Relaxed structures from a DFT study of these cases:
- an O vacancy with 2 N in place of 2 O beside it near the interface of amorphous La2O3 on amorphous SiO2
- an O vacancy near the interface of amorphous La2O3 on amorphous SiO2

They can include metastable forms and reference structures, such as a clean host or a free molecule. Learned potentials proposed many of the starting structures, and made any amorphous part.

A periodic cell (La36N2O121Si35, charge +3, net moment 1 μB), relaxed in r2SCAN:
194
Lattice="11 0 0 0 11 0 0 0 26.0342" pbc="T T T"
Si 1.448 3.873 0.061
O 5.926 8.161 0.235
O 4.757 5.825 0.263
La 1.43 0.818 0.425
O 0.911 8.186 0.382
O 7.483 10.996 0.463
La 10.417 6.301 0.556
La 8.665 2.982 0.673
O 10.03 0.47 0.794
O 2.842 3.334 0.758
O 0.173 3.471 0.997
O 3.146 10.445 1.021
O 6.033 3.274 1.372
La 2.827 7.029 1.383
O 8.808 5.097 1.94
La 7.408 9.175 2.265
O 5.535 10.644 2.356
O 0.779 6.076 2.471
La 6.486 5.443 2.588
O 1.457 0.973 2.878
O 8.786 2.256 2.85
La 3.496 3.684 3.071
O 4.113 5.906 3.078
O 9.616 8.755 3.134
La 10.212 0.22 3.33
O 2.654 8.333 3.304
La 3.372 10.572 3.367
La 6.573 1.601 3.465
La 10.529 4.091 3.537
O 6.622 7.593 3.761
O 5.846 3.934 4.125
La 0.468 7.685 4.112
O 7.982 10.664 4.194
O 3.954 1.817 4.382
O 1.811 3.912 4.674
O 10.539 2.116 5.029
La 4.29 7.449 5.016
O 10.273 5.757 5.208
O 0.558 10.274 5.264
La 1.766 1.706 5.449
La 8.053 8.516 5.58
O 6.76 1.707 5.808
O 3.752 9.907 5.802
O 1.975 7.418 6.042
La 5.245 3.389 6.323
La 8.83 1.204 6.382
O 5.972 8.215 6.525
La 1.991 5.188 6.777
O 4.296 5.681 6.757
La 1.789 9.513 7.024
O 8.066 10.219 7.248
La 9.385 5.193 7.28
O 2.664 2.838 7.359
O 6.988 4.553 7.466
La 5.488 10.374 7.505
O 8.474 7.31 7.656
O 9.397 2.839 8.051
La 6.206 6.645 8.291
O 5.527 1.818 8.411
O 0.382 5.568 8.411
O 3.347 10.54 8.675
O 0.159 10.486 8.811
La 3.438 1.867 9.337
La 7.313 3.03 9.333
La 8.97 9.253 9.265
O 6.427 8.836 9.351
La 10.789 1.755 9.694
O 7.507 5.338 10.208
O 8.673 1.304 10.326
La 1.805 9.627 10.573
La 0.64 5.922 10.655
O 10.69 8.223 10.731
O 0.695 3.551 10.831
N 2.696 7.167 10.814
O 1.924 0.967 10.906
N 3.781 7.852 11.066
O 3.815 3.455 11.264
O 8.25 9.703 11.546
O 6.452 2.768 11.62
La 5.97 8.882 11.58
O 5.523 0.046 12.328
Si 5.071 3.284 12.272
La 8.028 0.951 12.438
La 7.765 5.191 12.388
La 1.749 2.588 12.582
O 10.729 1.422 12.876
O 10.212 6.133 12.876
La 3.684 6.266 12.943
La 9.85 8.625 12.888
O 1.28 9.507 12.938
O 5.416 4.724 12.956
O 8.694 3.269 13.298
O 1.558 5.033 13.252
O 7.678 7.492 13.256
O 4.473 2.221 13.415
Si 4.794 0.624 13.64
O 5.256 7.755 13.902
O 3.353 10.943 13.942
Si 0.236 5.583 14.012
O 9.402 10.618 14.127
Si 1.963 10.134 14.252
Si 10.49 0.776 14.351
Si 6.721 7.725 14.565
O 5.914 0.507 14.825
Si 9.253 3.406 14.802
O 0.943 0.234 14.927
O 10.509 4.451 14.91
O 0.688 6.852 14.992
O 2.336 8.891 15.243
O 9.825 1.965 15.3
O 7.076 9.155 15.265
O 3.236 6.345 15.47
O 7.98 4.036 15.627
O 7.107 6.551 15.638
Si 1.99 7.419 15.793
Si 6.499 10.494 15.965
O 5.387 4.734 16.18
Si 6.987 5.101 16.353
Si 3.995 5.408 16.635
O 7.659 0.24 16.807
O 5.25 10.127 16.92
O 2.878 4.309 17.005
O 1.907 7.489 17.4
O 0.825 2.834 17.791
O 7.418 5.105 17.921
O 4.269 6.428 17.857
Si 8.153 1.073 18.101
O 9.758 1.28 18.136
O 7.415 2.515 18.171
Si 2.235 3.473 18.233
Si 3.155 7.457 18.461
Si 5.088 9.836 18.499
O 3.322 2.337 18.6
O 3.809 8.89 18.7
Si 10.598 2.499 18.798
O 9.586 3.774 18.929
Si 7.964 3.887 18.851
O 6.48 9.135 19.008
O 4.784 0.217 19.292
O 7.785 0.319 19.477
O 1.861 4.42 19.505
Si 3.694 1.296 19.779
O 2.638 6.894 19.855
Si 7.554 9.829 20.015
O 2.352 0.544 20.274
O 0.214 2.124 20.259
O 9.009 9.136 20.253
O 7.389 4.045 20.357
Si 2.419 5.479 20.584
O 4.327 2.184 20.991
Si 1.014 0.979 21.09
O 3.837 4.864 21.077
O 0.002 10.736 21.191
O 0.316 8.145 21.264
Si 10.228 9.339 21.33
O 6.734 9.909 21.401
Si 4.324 3.545 21.849
O 1.453 5.857 21.843
Si 7.349 3.81 21.941
Si 1.319 7.421 22.312
O 2.863 8.004 22.331
O 7.988 2.374 22.392
O 1.549 1.519 22.531
O 5.795 3.81 22.463
O 8.059 5.045 22.702
O 9.527 9.333 22.785
Si 6.311 9.963 22.913
O 3.375 3.37 23.164
O 4.763 9.602 23.249
O 6.475 0.451 23.534
Si 3.867 8.266 23.55
Si 2.408 2.162 23.739
Si 7.624 1.6 23.775
O 0.794 7.717 23.823
O 7.175 8.911 23.786
O 4.891 7.078 23.942
Si 8.761 8.647 23.993
Si 8.312 5.59 24.194
O 9.02 7.067 24.155
O 8.925 0.867 24.452
O 3.396 1.314 24.707
O 1.321 2.885 24.748
O 7.025 2.63 24.841
O 0.989 10.302 24.76
O 3.028 8.566 24.92
O 6.899 5.832 25.006
Si 1.337 8.784 24.983
O 9.273 4.707 25.097
La 4.967 3.586 25.448
Si 5.645 6.835 25.387
O 9.19 9.316 25.414
O 1.521 5.441 25.812
Si 8.935 10.9 25.797
La 5.004 10.545 25.969

A periodic cell (La36N2O121Si35, charge +4), relaxed in r2SCAN:
194
Lattice="11 0 0 0 11 0 0 0 26.0342" pbc="T T T"
Si 1.468 3.863 0.057
O 5.944 8.156 0.239
O 4.776 5.824 0.281
La 1.441 0.804 0.411
O 0.914 8.183 0.384
La 10.435 6.284 0.526
O 7.495 10.997 0.455
La 8.672 2.972 0.649
O 2.862 3.318 0.75
O 10.042 0.459 0.785
O 0.192 3.47 0.998
O 3.169 10.444 1.014
O 6.052 3.281 1.364
La 2.836 7.039 1.374
O 8.82 5.094 1.936
La 7.402 9.173 2.228
O 5.56 10.651 2.349
O 0.788 6.078 2.464
La 6.495 5.455 2.55
O 8.807 2.243 2.833
O 1.469 0.947 2.889
La 3.515 3.689 3.049
O 4.114 5.917 3.082
O 9.587 8.75 3.167
La 10.216 0.217 3.308
O 2.659 8.345 3.311
La 3.407 10.578 3.346
La 6.591 1.62 3.436
La 10.546 4.08 3.506
O 6.612 7.616 3.757
O 5.859 3.957 4.103
La 0.466 7.681 4.091
O 7.993 10.683 4.23
O 3.978 1.827 4.376
O 1.838 3.901 4.661
O 10.554 2.121 5.011
La 4.285 7.446 4.996
O 10.356 5.732 5.223
O 0.498 10.281 5.301
La 1.772 1.694 5.425
La 8.038 8.565 5.543
O 6.793 1.766 5.779
O 3.727 9.946 5.826
O 1.97 7.425 6.042
La 8.834 1.19 6.339
La 5.254 3.402 6.277
O 5.954 8.234 6.526
La 1.963 5.181 6.725
O 4.279 5.674 6.754
La 1.771 9.514 6.999
La 9.386 5.206 7.246
O 8.014 10.241 7.289
O 2.573 2.826 7.4
O 6.997 4.571 7.441
La 5.457 10.371 7.517
O 8.483 7.334 7.64
O 9.379 2.868 8.002
La 6.222 6.643 8.241
O 5.519 1.819 8.376
O 0.385 5.552 8.441
O 3.308 10.558 8.72
O 0.115 10.502 8.841
La 8.966 9.257 9.243
La 3.457 1.907 9.327
La 7.313 3.036 9.298
O 6.356 8.773 9.416
La 10.788 1.847 9.603
O 7.538 5.328 10.215
O 8.712 1.365 10.324
La 1.715 9.764 10.533
La 0.551 5.911 10.652
O 10.689 8.216 10.74
O 1.876 1.056 10.872
O 0.559 3.603 10.902
N 2.713 7.235 10.863
N 3.674 7.925 11.166
O 3.79 3.545 11.291
O 8.265 9.722 11.537
O 6.418 2.74 11.572
La 6.07 8.903 11.645
Si 5.066 3.277 12.258
O 5.544 0.034 12.358
La 8.064 0.993 12.432
La 7.798 5.188 12.39
La 1.697 2.613 12.598
O 10.733 1.417 12.927
O 10.207 6.14 12.888
La 9.863 8.641 12.91
O 1.279 9.527 12.92
O 5.467 4.691 12.977
La 3.733 6.166 13.013
O 1.567 5.076 13.247
O 8.682 3.258 13.316
O 7.689 7.511 13.265
O 4.45 2.214 13.384
Si 4.789 0.627 13.652
O 5.265 7.704 13.89
O 3.342 10.946 13.932
Si 0.236 5.592 14.024
O 9.389 10.613 14.142
Si 1.96 10.127 14.251
Si 10.483 0.761 14.397
Si 6.726 7.722 14.58
Si 9.255 3.397 14.82
O 5.886 0.535 14.854
O 10.536 4.418 14.885
O 0.931 0.196 14.96
O 0.675 6.85 15.013
O 2.352 8.864 15.206
O 7.035 9.174 15.241
O 9.811 1.956 15.33
O 3.231 6.323 15.474
O 7.997 4.058 15.634
O 7.122 6.562 15.653
Si 1.991 7.413 15.799
Si 6.476 10.506 15.979
O 5.394 4.747 16.174
Si 6.993 5.109 16.368
Si 3.997 5.397 16.656
O 7.648 0.233 16.816
O 5.231 10.119 16.927
O 2.886 4.294 17.015
O 1.917 7.501 17.4
O 0.822 2.827 17.787
O 7.417 5.104 17.933
O 4.269 6.429 17.863
Si 8.149 1.066 18.11
O 9.754 1.271 18.138
O 7.413 2.511 18.17
Si 2.234 3.455 18.242
Si 3.155 7.456 18.476
Si 5.09 9.83 18.511
O 3.319 2.318 18.601
O 3.813 8.883 18.725
Si 10.597 2.489 18.8
O 9.585 3.764 18.933
Si 7.964 3.879 18.858
O 6.489 9.129 18.994
O 4.794 0.211 19.303
O 7.783 0.314 19.488
O 1.862 4.403 19.511
Si 3.697 1.285 19.786
O 2.624 6.88 19.856
Si 7.56 9.816 20.011
O 9.017 9.128 20.245
O 2.357 0.528 20.28
O 0.221 2.112 20.256
O 7.381 4.038 20.358
Si 2.414 5.465 20.59
O 4.327 2.18 20.994
Si 1.017 0.967 21.09
O 3.838 4.861 21.08
O 0.004 10.727 21.195
O 0.32 8.134 21.266
Si 10.232 9.329 21.327
O 6.733 9.876 21.395
O 1.449 5.842 21.849
Si 4.325 3.541 21.85
Si 7.347 3.803 21.941
Si 1.319 7.407 22.314
O 2.865 7.986 22.336
O 7.988 2.368 22.388
O 1.552 1.513 22.529
O 5.795 3.805 22.471
O 8.059 5.04 22.698
O 9.526 9.319 22.781
Si 6.316 9.939 22.906
O 3.381 3.366 23.17
O 4.768 9.585 23.255
O 6.486 0.428 23.525
Si 3.869 8.25 23.552
Si 2.415 2.152 23.733
Si 7.628 1.585 23.765
O 0.794 7.703 23.828
O 7.177 8.889 23.787
O 4.893 7.063 23.953
Si 8.765 8.634 23.99
Si 8.316 5.58 24.189
O 9.028 7.055 24.164
O 8.934 0.863 24.444
O 3.404 1.3 24.7
O 7.021 2.607 24.837
O 1.33 2.871 24.75
O 0.995 10.293 24.757
O 3.031 8.555 24.924
O 6.906 5.819 25.01
Si 1.34 8.774 24.98
O 9.278 4.691 25.086
La 4.979 3.592 25.425
Si 5.658 6.83 25.391
O 9.193 9.307 25.411
O 1.548 5.431 25.812
Si 8.946 10.894 25.784
La 5.011 10.555 25.932

A periodic cell (La36N2O121Si35, charge +4, net moment 2 μB), relaxed in r2SCAN:
194
Lattice="11 0 0 0 11 0 0 0 26.0342" pbc="T T T"
Si 1.46 3.867 0.066
O 5.929 8.163 0.233
O 4.775 5.822 0.279
La 1.414 0.817 0.419
O 0.909 8.177 0.387
O 7.47 0.002 0.466
La 10.428 6.279 0.527
La 8.657 2.969 0.661
O 10.017 0.456 0.807
O 2.849 3.329 0.772
O 0.177 3.475 0.999
O 3.139 10.465 1.03
O 6.058 3.267 1.371
La 2.835 7.027 1.369
O 8.812 5.085 1.93
La 7.394 9.172 2.234
O 5.53 10.636 2.367
O 0.791 6.063 2.467
La 6.492 5.419 2.572
O 1.438 0.985 2.897
O 8.777 2.245 2.86
La 3.459 3.695 3.089
O 4.121 5.899 3.079
O 9.595 8.765 3.168
La 10.209 0.223 3.334
O 2.671 8.339 3.296
La 6.56 1.59 3.441
La 3.356 10.586 3.365
La 10.516 4.098 3.517
O 6.624 7.591 3.751
O 5.861 3.909 4.128
La 0.471 7.683 4.087
O 7.983 10.666 4.222
O 3.915 1.833 4.404
O 1.797 3.942 4.725
O 10.517 2.131 5.046
La 4.31 7.449 4.972
O 10.19 5.804 5.15
O 0.592 10.286 5.315
La 1.737 1.714 5.474
La 8.064 8.51 5.53
O 6.665 1.612 5.824
O 3.762 9.916 5.827
O 1.971 7.402 6.012
La 8.779 1.201 6.343
La 5.234 3.374 6.302
O 5.98 8.236 6.511
O 4.32 5.676 6.708
La 2.025 5.213 6.807
La 1.848 9.464 7.036
La 9.351 5.19 7.204
O 8.086 10.213 7.273
O 2.656 2.853 7.413
O 6.976 4.569 7.467
La 5.501 10.416 7.454
O 8.483 7.314 7.661
O 9.34 2.847 8.015
La 6.146 6.649 8.247
O 5.558 1.846 8.43
O 0.316 5.481 8.426
O 3.358 10.605 8.724
O 0.133 10.506 8.887
La 9.006 9.195 9.188
La 7.299 3.089 9.349
La 3.486 1.907 9.357
O 6.377 8.817 9.382
La 10.779 1.867 9.621
N 2.83 7.376 9.602
O 7.38 5.409 10.279
O 8.716 1.446 10.392
La 1.722 9.772 10.518
La 0.697 5.93 10.578
O 10.78 8.188 10.721
N 3.228 7.243 10.774
O 1.883 1.055 10.888
O 0.605 3.63 10.892
O 3.781 3.568 11.317
O 8.292 9.701 11.501
O 6.416 2.781 11.635
La 6.161 8.898 11.576
O 5.532 0.001 12.322
Si 5.046 3.304 12.299
La 7.768 5.194 12.421
La 8.068 1.006 12.46
La 1.705 2.623 12.603
O 10.743 1.409 12.924
O 10.24 6.134 12.857
La 9.912 8.622 12.883
O 1.302 9.507 12.921
O 5.417 4.713 13.045
La 3.72 6.248 12.987
O 1.623 5.111 13.213
O 8.694 3.256 13.309
O 7.723 7.537 13.26
O 4.433 2.191 13.379
Si 4.798 0.606 13.626
O 5.291 7.73 13.815
O 3.367 10.912 13.939
Si 0.271 5.588 13.986
O 9.414 10.588 14.13
Si 1.977 10.11 14.254
Si 10.499 0.745 14.39
Si 6.738 7.741 14.557
O 5.92 0.533 14.809
Si 9.291 3.393 14.802
O 10.605 4.376 14.826
O 0.948 0.183 14.955
O 0.697 6.829 15.003
O 2.365 8.845 15.211
O 9.816 1.942 15.318
O 7.028 9.175 15.251
O 3.264 6.32 15.472
O 8.055 4.096 15.621
O 7.098 6.562 15.62
Si 2.008 7.391 15.8
Si 6.488 10.526 15.968
O 5.422 4.724 16.188
Si 7.016 5.114 16.359
Si 4.022 5.382 16.652
O 7.667 0.253 16.795
O 5.24 10.169 16.921
O 2.903 4.283 17.001
O 1.926 7.47 17.4
O 0.831 2.833 17.784
O 7.446 5.122 17.922
O 4.285 6.413 17.863
Si 8.159 1.081 18.098
O 9.765 1.28 18.14
O 7.43 2.531 18.149
Si 2.241 3.465 18.238
Si 3.173 7.447 18.468
Si 5.091 9.846 18.498
O 3.32 2.329 18.618
O 3.82 8.885 18.678
Si 10.608 2.498 18.801
O 9.599 3.776 18.931
Si 7.98 3.893 18.852
O 6.487 9.144 18.989
O 4.784 0.212 19.309
O 7.776 0.329 19.47
O 1.863 4.434 19.489
Si 3.692 1.288 19.797
O 2.656 6.896 19.863
Si 7.553 9.836 20.009
O 2.352 0.529 20.286
O 0.231 2.127 20.258
O 9.008 9.149 20.253
O 7.392 4.039 20.352
Si 2.417 5.478 20.585
O 4.323 2.174 21.01
Si 1.016 0.977 21.097
O 3.827 4.853 21.083
O 10.992 10.745 21.203
O 0.315 8.152 21.266
Si 10.224 9.345 21.334
O 6.723 9.908 21.391
O 1.445 5.859 21.837
Si 4.324 3.541 21.857
Si 7.351 3.806 21.937
Si 1.313 7.421 22.312
O 2.857 8.002 22.337
O 7.986 2.369 22.39
O 1.552 1.521 22.536
O 5.798 3.813 22.461
O 8.064 5.043 22.695
O 9.525 9.328 22.791
Si 6.311 9.949 22.906
O 3.387 3.367 23.183
O 4.763 9.594 23.254
O 6.484 0.433 23.537
Si 3.861 8.262 23.554
Si 2.415 2.156 23.743
Si 7.622 1.593 23.771
O 0.791 7.711 23.828
O 7.17 8.885 23.771
O 4.877 7.069 23.954
Si 8.756 8.637 23.993
Si 8.312 5.583 24.187
O 9.027 7.059 24.165
O 8.924 0.874 24.462
O 3.397 1.301 24.713
O 7.015 2.622 24.836
O 1.33 2.877 24.758
O 0.974 10.297 24.769
O 3.024 8.573 24.926
O 6.899 5.828 24.999
Si 1.331 8.779 24.985
O 9.267 4.692 25.09
La 4.97 3.588 25.444
Si 5.651 6.833 25.388
O 9.169 9.311 25.418
O 1.539 5.434 25.81
Si 8.924 10.897 25.799
La 4.983 10.55 25.948

A periodic cell (La36N2O121Si35, charge +5, net moment 1 μB), relaxed in r2SCAN:
194
Lattice="11 0 0 0 11 0 0 0 26.0342" pbc="T T T"
Si 1.401 3.853 0.035
O 4.665 5.817 0.206
O 5.882 8.137 0.233
La 1.38 0.796 0.365
O 0.895 8.201 0.365
O 7.462 10.967 0.417
La 10.359 6.344 0.54
La 8.681 2.943 0.654
O 2.815 3.338 0.709
O 9.997 0.463 0.774
O 3.136 10.467 0.921
O 0.165 3.381 0.997
La 2.768 7.018 1.324
O 5.915 3.308 1.431
O 8.825 5.06 1.96
La 7.317 9.146 2.155
O 5.537 10.677 2.29
O 0.734 6.064 2.44
La 6.556 5.46 2.588
O 1.392 0.793 2.916
O 8.776 2.222 2.857
La 3.578 3.732 2.938
O 4.148 5.954 3.047
O 9.497 8.697 2.981
La 3.384 10.574 3.213
La 10.134 0.168 3.284
O 2.577 8.344 3.277
La 6.53 1.632 3.449
La 10.559 4.029 3.494
O 6.59 7.619 3.789
La 0.35 7.671 4.056
O 4.032 1.87 4.2
O 6.007 4.005 4.201
O 7.896 10.683 4.21
O 1.852 3.9 4.532
La 4.226 7.456 4.867
O 10.606 1.995 5.016
La 1.884 1.736 5.35
O 10.436 5.64 5.266
La 8.035 8.688 5.507
O 10.753 9.892 5.468
O 3.253 10.466 5.727
O 6.591 1.592 5.892
O 1.926 7.511 5.999
La 8.831 1.099 6.309
La 5.23 3.52 6.32
O 5.741 8.528 6.454
La 1.858 5.237 6.579
O 4.257 5.77 6.576
La 1.513 9.566 6.926
La 5.287 10.788 7.107
O 2.746 2.953 7.236
La 9.276 5.201 7.26
O 7.855 10.308 7.41
O 8.347 7.357 7.506
O 6.861 4.663 7.699
O 9.3 2.779 7.935
La 6.055 6.854 8.044
O 0.304 5.529 8.291
O 5.433 1.906 8.439
O 3.232 10.616 8.661
O 0.059 10.56 8.839
La 3.345 1.983 9.282
La 7.342 2.952 9.316
La 8.884 9.232 9.275
La 10.749 1.863 9.618
O 6.667 8.187 9.828
O 8.73 1.323 10.37
O 8.82 4.953 10.36
La 1.676 9.813 10.441
La 0.119 5.728 10.532
N 2.785 7.053 10.746
O 10.722 8.216 10.716
O 0.882 3.55 10.765
O 1.862 0.987 10.879
N 3.689 7.747 11.008
O 3.909 3.439 11.244
O 6.595 2.894 11.632
O 8.331 9.752 11.624
La 6.202 8.894 11.836
Si 5.164 3.312 12.249
O 5.668 0.12 12.339
La 7.957 5.143 12.407
La 8.155 1.02 12.514
La 1.815 2.579 12.583
O 10.791 1.488 12.94
O 5.475 4.786 12.899
La 9.976 8.638 12.931
O 1.401 9.517 12.883
O 10.284 6.115 12.97
La 3.732 6.153 13.184
O 7.787 7.503 13.333
O 4.593 2.275 13.421
O 8.776 3.299 13.426
O 1.637 4.987 13.396
Si 4.899 0.673 13.643
O 5.349 7.633 13.936
O 3.452 10.968 13.867
Si 0.304 5.581 14.12
Si 2.072 10.147 14.208
O 9.521 10.624 14.156
Si 10.59 0.799 14.408
Si 6.816 7.681 14.646
O 1.064 0.242 14.904
O 5.967 0.523 14.859
Si 9.328 3.417 14.942
O 10.555 4.492 15.048
O 0.764 6.899 15.024
O 2.454 8.897 15.19
O 7.066 9.158 15.275
O 9.921 1.964 15.375
O 3.289 6.365 15.555
O 8.026 4.004 15.743
O 7.206 6.53 15.713
Si 2.054 7.477 15.84
Si 6.501 10.493 16.013
O 5.42 4.769 16.219
Si 7.03 5.086 16.44
Si 4.031 5.41 16.738
O 7.66 0.222 16.86
O 5.225 10.117 16.924
O 2.902 4.316 17.052
O 1.957 7.582 17.431
O 0.812 2.853 17.795
O 4.288 6.442 17.941
O 7.42 5.105 18.005
O 9.759 1.278 18.149
Si 8.156 1.066 18.151
O 7.411 2.506 18.213
Si 2.229 3.459 18.261
Si 3.172 7.484 18.532
Si 5.106 9.849 18.519
O 3.307 2.311 18.603
Si 10.602 2.49 18.821
O 3.841 8.902 18.79
Si 7.962 3.867 18.916
O 9.581 3.754 18.992
O 6.515 9.147 18.963
O 4.823 0.239 19.298
O 7.805 0.317 19.533
O 1.863 4.395 19.538
Si 3.703 1.287 19.79
O 2.592 6.886 19.879
Si 7.573 9.805 20.009
O 9.023 9.107 20.226
O 2.378 0.503 20.284
O 0.242 2.089 20.258
O 7.349 4.029 20.399
Si 2.413 5.463 20.608
O 4.317 2.192 20.998
Si 1.029 0.935 21.084
O 3.852 4.879 21.08
O 0.016 10.694 21.188
O 0.299 8.098 21.253
Si 10.228 9.305 21.315
O 6.727 9.827 21.383
Si 4.31 3.551 21.855
O 1.45 5.822 21.872
Si 7.319 3.802 21.978
Si 1.3 7.391 22.308
O 2.837 7.994 22.318
O 7.974 2.378 22.422
O 1.548 1.486 22.525
O 5.768 3.793 22.518
O 8.025 5.044 22.729
O 9.506 9.294 22.763
Si 6.303 9.93 22.888
O 3.336 3.391 23.156
O 4.749 9.591 23.236
O 6.461 0.426 23.496
Si 3.851 8.251 23.524
Si 2.388 2.165 23.716
Si 7.604 1.572 23.777
O 0.769 7.698 23.817
O 7.158 8.903 23.801
O 4.889 7.072 23.908
Si 8.746 8.626 23.98
Si 8.275 5.576 24.218
O 8.989 7.048 24.183
O 8.917 0.843 24.429
O 3.39 1.329 24.686
O 1.282 2.865 24.725
O 0.972 10.294 24.72
O 6.992 2.561 24.883
O 3.011 8.546 24.899
O 6.862 5.806 25.042
Si 1.321 8.775 24.952
O 9.235 4.693 25.126
La 4.944 3.592 25.399
Si 5.598 6.82 25.37
O 9.193 9.292 25.4
O 1.431 5.426 25.809
La 4.986 10.586 25.848
Si 8.92 10.873 25.766

A periodic cell (La36N2O121Si35, charge +6), relaxed in r2SCAN:
194
Lattice="11 0 0 0 11 0 0 0 26.0342" pbc="T T T"
Si 1.435 3.851 0.033
O 4.663 5.821 0.191
O 5.884 8.136 0.235
La 1.385 0.793 0.379
O 0.914 8.209 0.37
O 7.462 10.989 0.416
La 10.403 6.328 0.5
La 8.7 2.944 0.641
O 2.839 3.323 0.715
O 9.998 0.473 0.784
O 0.19 3.398 0.995
O 3.138 10.46 0.951
La 2.804 7.05 1.31
O 5.936 3.321 1.457
O 8.866 5.066 1.949
La 7.317 9.148 2.116
O 5.55 10.677 2.302
O 0.784 6.068 2.423
La 6.602 5.455 2.595
O 8.793 2.237 2.862
La 3.574 3.762 2.931
O 1.393 0.811 2.954
O 4.192 5.964 3.032
O 9.482 8.711 3.024
La 3.405 10.592 3.233
La 10.132 0.183 3.296
O 2.615 8.355 3.304
La 6.53 1.648 3.425
La 10.586 4.039 3.452
O 6.622 7.623 3.773
La 0.376 7.676 4.026
O 4.037 1.905 4.176
O 6.072 4.024 4.248
O 7.912 10.712 4.229
O 1.874 3.944 4.57
La 4.248 7.427 4.851
O 10.592 2.036 5.07
O 10.422 5.679 5.192
La 1.884 1.759 5.343
La 8.092 8.7 5.436
O 10.748 9.877 5.47
O 3.241 10.547 5.793
O 6.527 1.547 5.88
O 1.918 7.5 6.028
La 8.777 1.152 6.301
La 5.221 3.509 6.321
O 5.765 8.532 6.411
La 1.832 5.237 6.619
O 4.25 5.77 6.59
La 1.508 9.564 6.913
La 9.205 5.174 7.086
La 5.356 10.756 7.114
O 2.719 2.939 7.284
O 7.876 10.316 7.384
O 8.361 7.36 7.52
O 6.832 4.683 7.693
O 9.177 2.849 7.958
La 6.065 6.88 8.011
O 0.136 5.449 8.29
O 5.484 1.887 8.467
O 3.202 10.477 8.79
O 10.997 10.561 8.842
La 8.884 9.216 9.184
La 3.379 1.883 9.259
N 2.911 6.037 9.335
La 7.276 3.085 9.431
La 10.713 1.92 9.524
O 6.525 8.373 9.741
N 3.204 6.515 10.278
O 8.734 1.513 10.45
La 1.594 9.878 10.448
La 10.713 5.709 10.527
O 8.456 5.109 10.586
O 10.741 8.171 10.714
O 1.75 1.063 10.824
O 0.631 3.621 10.831
O 3.86 3.34 11.159
O 8.377 9.803 11.567
O 6.528 3.012 11.822
La 6.297 9.017 11.801
Si 5.014 3.358 12.282
O 5.645 0.19 12.36
La 1.714 2.672 12.54
La 8.183 1.096 12.561
La 7.749 5.139 12.698
O 5.15 4.886 12.884
La 9.985 8.652 12.932
O 1.537 9.373 12.892
O 10.854 1.378 13.009
O 10.191 6.148 13.081
O 1.633 5.142 13.295
La 3.593 6.452 13.271
O 7.786 7.626 13.34
O 4.457 2.307 13.448
O 8.892 3.296 13.415
Si 4.862 0.722 13.67
O 5.357 7.719 13.912
O 3.456 10.942 13.926
Si 0.305 5.611 14.129
Si 2.117 10.059 14.245
O 9.47 10.594 14.186
Si 10.597 0.71 14.469
Si 6.817 7.777 14.657
O 5.955 0.603 14.871
Si 9.425 3.394 14.941
O 1.02 0.036 14.969
O 10.712 4.401 15.024
O 0.783 6.877 15.093
O 2.551 8.793 15.198
O 7.036 9.224 15.323
O 9.942 1.921 15.402
O 3.314 6.314 15.606
O 7.2 6.553 15.648
O 8.114 4.092 15.665
Si 2.075 7.428 15.921
Si 6.484 10.58 16.039
O 5.5 4.755 16.256
Si 7.099 5.124 16.438
Si 4.093 5.359 16.778
O 7.665 0.289 16.865
O 5.211 10.204 16.949
O 2.975 4.257 17.075
O 1.987 7.55 17.499
O 0.855 2.831 17.808
O 7.54 5.155 17.983
O 4.331 6.408 17.971
Si 8.176 1.106 18.169
O 9.783 1.289 18.174
O 7.462 2.564 18.204
Si 2.265 3.441 18.292
Si 5.133 9.866 18.534
Si 3.231 7.46 18.577
O 3.335 2.303 18.676
Si 10.645 2.488 18.843
O 3.893 8.885 18.787
Si 8.03 3.909 18.924
O 6.557 9.172 18.937
O 9.644 3.769 19.015
O 4.85 0.225 19.357
O 7.806 0.354 19.543
O 1.871 4.421 19.526
Si 3.724 1.263 19.849
O 2.663 6.882 19.932
Si 7.595 9.829 20.006
O 9.046 9.137 20.22
O 2.399 0.468 20.318
O 0.287 2.087 20.276
O 7.387 4.071 20.393
Si 2.428 5.452 20.631
Si 1.054 0.923 21.109
O 4.338 2.152 21.068
O 3.852 4.836 21.098
O 0.027 10.699 21.221
O 0.307 8.097 21.259
Si 10.24 9.308 21.324
O 6.741 9.82 21.375
Si 4.335 3.531 21.888
O 1.462 5.822 21.888
Si 7.347 3.827 21.972
Si 1.309 7.394 22.316
O 2.838 8.012 22.326
O 8.002 2.403 22.419
O 1.58 1.484 22.542
O 5.799 3.807 22.518
O 8.045 5.073 22.723
O 9.509 9.286 22.768
Si 6.316 9.943 22.88
O 3.38 3.378 23.206
O 4.76 9.609 23.232
O 6.482 0.443 23.478
Si 3.863 8.268 23.52
Si 2.415 2.15 23.738
Si 7.622 1.589 23.767
O 0.779 7.701 23.829
O 7.161 8.919 23.808
O 4.9 7.088 23.902
Si 8.747 8.636 23.991
Si 8.282 5.585 24.22
O 8.992 7.059 24.215
O 8.931 0.862 24.433
O 3.405 1.302 24.711
O 1.303 2.851 24.738
O 0.978 10.304 24.73
O 7.008 2.574 24.88
O 3.027 8.567 24.901
O 6.865 5.801 25.042
Si 1.334 8.786 24.954
O 9.244 4.691 25.117
La 4.969 3.602 25.404
Si 5.604 6.822 25.362
O 9.194 9.308 25.41
O 1.479 5.422 25.799
La 4.972 10.591 25.836
Si 8.924 10.89 25.766
